Calculated properties

[DFT-PBEsol] ordered Hf0.5Zr0.5O2 in #166: theoretical smallest direct gap = 3.694 eV
[WC] CoNiIn2 in #123, (100) biaxial strain, ε∥ = +2%, ε⊥ = 0: magnetic moment = 0.1 μB/atom
[DFT (LDA)] MnNiP in #189, (10-10) biaxial strain, ε∥ = +2.4%, ε⊥ = 0: magnetic moment = 0.8 μB/atom
[DFT-PBEsol] La2NiZnO6 in R-3: theoretical smallest direct gap = 0.997 eV
[DFT-PBEsol] InAlPSb in #156: volume = 27 Å³/atom
[DFT-PBEsol] InBiS2 in P-6m2, at 1.5 GPa (remark: doubtful): density of states within about 0.2 eV of the Fermi level = 0.238 states/eV per atom
[SevenNet-l3i5 (machine-learned potential)] Zr6AlSb in C2/m: shear modulus (Hill average) = 22.17 GPa, Young's modulus (Hill average) = 61.17 GPa
[PBE+rVV10L] ordered CdSe0.5Te0.5 in #156: formation energy = -0.5 eV/atom
[DFT-HSE06] Cd3HgS3Se in #156: theoretical smallest direct gap = 1.340 eV
[DFT (LDA)] Ag2LiScF6 in #225, 6 GPa: theoretical band gap = 1.8 eV
[DFT-r2SCAN] WGeSi in #107 (remark: without LO-TO splitting): highest zone-center phonon = 374 cm-1
[DFT-PBEsol] orthorhombic Ba2SiO4 in Pnma, at 1.5 GPa: electron effective mass = 0.68 m_e